With r2SCAN+rVV10, we obtain for trigonal AgClITl [P3m1] an exfoliation energy of 40.0 meV/Å², an exfoliation energy of 187 meV/atom, an exfoliation energy without relaxing the layer of 50.2 meV/Å², a layer step in vacuum level of 2.85 eV and a layer thickness between outermost nuclei of 4.08 Å.
Calculations on HfCuBi [Pmma] with r2SCAN+rVV10 yield an exfoliation energy of 26.6 meV/Å², an exfoliation energy of 60 meV/atom, an exfoliation energy from a better stacking of 29.4 meV/Å², a layer states at Fermi level of 0.46 per eV per atom and a layer work function of 4.17 eV.
Calculations on monoclinic I₆InU [C2/m] with r2SCAN+rVV10 yield an exfoliation energy of 13.5 meV/Å², an exfoliation energy of 89 meV/atom, a layer work function of 5.12 eV, a layer net moment of 2.99 μB per formula unit and a layer thickness between outermost nuclei of 4.17 Å.
Calculations on triclinic C₂₀H₂₀MnN₂O₈ [P1̄] with r2SCAN+rVV10 yield an exfoliation energy of 19.4 meV/Å², an exfoliation energy of 41 meV/atom, a layer ionisation energy of 4.12 eV and a layer electron affinity of 3.39 eV.
With r2SCAN+rVV10, we obtain for triclinic F₂O₃Te₂ [P1̄] an exfoliation energy of 36.1 meV/Å², an exfoliation energy of 81 meV/atom and a layer ionisation energy of 7.56 eV.
With r2SCAN+rVV10, we obtain for monoclinic Ba₆PdRh [C2/m] an exfoliation energy of 37.9 meV/Å², an exfoliation energy of 269 meV/atom, a layer states at Fermi level of 0.69 per eV per atom, a layer work function of 2.38 eV and a layer thickness between outermost nuclei of 4.18 Å.
With r2SCAN+rVV10, we obtain for monoclinic Se₄TeTi [C2/m] an exfoliation energy of 18.7 meV/Å², an exfoliation energy of 78 meV/atom and an exfoliation energy from a better stacking of 19.0 meV/Å².
Calculations on monoclinic HfSe₄Sn [C2/m] with r2SCAN+rVV10 yield an exfoliation energy of 16.7 meV/Å², an exfoliation energy of 70 meV/atom, an exfoliation energy from a better stacking of 17.5 meV/Å², a layer states at Fermi level of 0.10 per eV per atom and a layer band overlap of 0.05 eV.
Calculations on monoclinic chromium thiophosphate (CrPS₄) [C2/m] with r2SCAN+rVV10 yield an exfoliation energy of 16.8 meV/Å², an exfoliation energy of 55 meV/atom, a layer ionisation energy of 6.15 eV and a layer electron affinity of 4.74 eV.
Calculations on orthorhombic GaS₃Sb [Pnma] with r2SCAN+rVV10 yield an exfoliation energy of 22.2 meV/Å², an exfoliation energy of 78 meV/atom and a layer ionisation energy of 5.77 eV.
Calculations on trigonal Cl₇TeZr₃ [P3m1] with r2SCAN+rVV10 yield an exfoliation energy of 9.6 meV/Å², an exfoliation energy of 40 meV/atom and an exfoliation energy from a better stacking of 9.9 meV/Å².
With r2SCAN+rVV10, we obtain for monoclinic O₂Te₄V₃ [C2/m] an exfoliation energy of 14.8 meV/Å², an exfoliation energy of 51 meV/atom, a layer states at Fermi level of 0.36 per eV per atom, a layer work function of 5.24 eV and a layer net moment of 5.5 μB per formula unit.